Computed values

1. RuRh2Pd [R-3m, #166]: MACE-MPA-0 (machine-learned potential) volume per atom 14.3 Å³/atom
2. Zn2HfO4 [Pbam, #55]: DFT-PBEsol calculated minimum direct energy gap 2.633 eV
3. TeO3 [R-3c], Sn substituting for Te, 1 in 8: SCAN total spin magnetic moment of the cell 2 μB, largest local spin magnetic moment μ_spin 0.180 μB
4. Ta5Rh4Pt [P4/mmm, #123], (110) surface plane, 8.0 Å slab: PET-OMat-S (machine-learned potential) surface energy σ 2.48 J/m²